CsLiZrS3 in Cmcm | HSE06 | calculated band gap E$_{g}$ 2.19 eV